Computed values

Q: What does r2SCAN meta-GGA give for Au3O2 [R-3m]?
A: The unit cell dimension a is 6.568 Å, the c-axis length is 6.610 Å, the density ρ is 12.57 g/cm3, the mean nearest-neighbour distance is 2.022 Å and the Au–neighbour distance averaged over the 2 closest atoms is 2.022 Å.

Task: estimate the r2SCAN meta-GGA result for HgHfCl6 [R-3].
Answer: unit cell dimension a 6.372 Å, c-axis length 17.54 Å, density ρ 4.781 g/cm3, mean nearest-neighbour distance 2.486 Å, minimum first-shell distance around Cl 2.458 Å and maximum distance from Cl to its first-shell neighbors 2.689 Å

Q: What does r²SCAN+D3(BJ) give for Cu2Bi2O2SSe [P4mm] (uniaxial strain ε = +2.4% along [001])?
A: The unit cell dimension a is 3.847 Å, the c-axis length is 8.948 Å, the density ρ is 8.627 g/cm3, the mean nearest-neighbour distance is 2.351 Å, the minimum first-shell distance around S is 2.351 Å and the maximum distance from S to its first-shell neighbors is 2.351 Å.

Measurements on MnTiF6 (VF3 type, R-3c) find a density of 3.09 g/cm³ (powder, X-ray density).
Q: What does HSE06 hybrid DFT give for manganese fluorotitanate [Fm-3m]?
A: The unit cell dimension a is 7.954 Å, the density ρ is 2.862 g/cm3 and the mean nearest-neighbour distance is 1.896 Å.

Measurements on SrPtSb (P-6m2) find a = 4.504, c = 4.507 Å (ordered AlB2 type).
Task: estimate the r2SCAN meta-GGA result for SrPtSb [P-6m2].
Answer: unit cell dimension a 4.532 Å, c-axis length 4.540 Å, density ρ 8.319 g/cm3 and mean nearest-neighbour distance 2.899 Å

Q: What does r2SCAN meta-GGA give for BaAlGeF [P4/nmm]?
A: The unit cell dimension a is 4.228 Å, the c-axis length is 9.887 Å, the density ρ is 4.809 g/cm3 and the mean nearest-neighbour distance is 2.620 Å.

Task: estimate the r2SCAN meta-GGA result for Zn8SeTe7 [P3m1].
Answer: unit cell dimension a 4.277 Å, c-axis length 28.13 Å, density ρ 5.572 g/cm3 and mean nearest-neighbour distance 2.609 Å

Task: estimate the r2SCAN meta-GGA result for InGa2P2As [I-4m2] (+2.4% isotropic strain within the (001) plane).
Answer: unit cell dimension a 4.100 Å, c-axis length 16.70 Å, density ρ 4.627 g/cm3, mean nearest-neighbour distance 2.447 Å, minimum first-shell distance around As 2.474 Å and maximum distance from As to its first-shell neighbors 2.474 Å